{"formula": "LiPaBr6", "sg": "C2, No. 5", "xc": "r²SCAN+rVV10", "volume [Å³ per atom]": 31.4}
{"formula": "Rh4In3Sn", "sg": "I4/mmm", "xc": "r²SCAN", "remark": "metallic, and in good metals electrons carry most of the heat", "bulk over shear modulus": 2.72, "longitudinal sound speed [km/s]": 4.80, "transverse sound speed [km/s]": 2.39, "mean sound speed [km/s]": 2.68, "Debye temperature [K]": 313, "minimum lattice thermal conductivity [W/(m K)]": 0.82}
{"formula": "MgPdPt6", "sg": "P4/mmm, No. 123", "xc": "r²SCAN", "calculated band gap [eV]": 0.00}
{"formula": "LiCdPuO5", "sg": "C2/c, No. 15", "xc": "r²SCAN", "energy above hull [meV/atom]": 68, "cohesive energy [eV/atom]": 4.55, "density [g/cm³]": 6.53, "formation energy with spin-orbit coupling [eV/atom]": -2.109}
{"formula": "V4Ir5Ga", "sg": "P4/mmm, No. 123", "xc": "r²SCAN", "electrons per atom (filled shells, V 3d)": 3.8, "band centre from the Fermi level (filled shells, V 3d) [eV]": -2.31, "electrons per atom (filled shells, Ir 5d)": 8.0, "band centre from the Fermi level (filled shells, Ir 5d) [eV]": -3.53, "electrons per atom (filled shells, Ga 4s)": 1.0, "band centre from the Fermi level (filled shells, Ga 4s) [eV]": -8.23}
{"formula": "Ba3YTi2O9", "sg": "P-3m1", "xc": "r²SCAN", "remark": "metallic, and in good metals electrons carry most of the heat", "bulk over shear modulus": 1.83, "longitudinal sound speed [km/s]": 6.35, "transverse sound speed [km/s]": 3.57, "mean sound speed [km/s]": 3.97, "Debye temperature [K]": 489, "minimum lattice thermal conductivity [W/(m K)]": 1.3}
{"formula": "BaSn2Te3", "sg": "Pmc21, No. 26", "xc": "r²SCAN+rVV10", "volume [Å³ per atom]": 35.3}
{"formula": "FeSbO2At", "sg": "P21/m", "xc": "r²SCAN+rVV10", "electron mass (along b) [m_e]": 2.2, "electron mass (normal to the bc plane) [m_e]": 5.7, "electron mass (along c) [m_e]": 20}
{"formula": "Ca2Pt3InGe4", "sg": "P-4m2", "xc": "r²SCAN", "mean Bader basin volume (Ca) [Å³]": 14.0, "mean Bader basin volume (Pt) [Å³]": 25.4, "mean Bader basin volume (In) [Å³]": 19.4, "mean Bader basin volume (Ge) [Å³]": 18.2}
{"formula": "MnRhIrGa", "sg": "F-43m, No. 216", "xc": "r²SCAN", "shear modulus [GPa]": 88.5, "Young's modulus [GPa]": 234, "Poisson ratio": 0.32, "density [g/cm³]": 12.7, "hydrostatic bulk modulus [GPa]": 218, "universal anisotropy index": 1.1}
{"formula": "TlMgFe2Cl8", "sg": "P-1, No. 2", "xc": "r²SCAN+U+rVV10", "site moments (Fe) [μB]": 3.71}
{"formula": "LiMgGaF6", "sg": "P42nm, No. 102", "xc": "r²SCAN shifted to the HSE06 gap", "refractive index at 589 nm (across c)": 1.41, "refractive index at 589 nm (along c)": 1.43}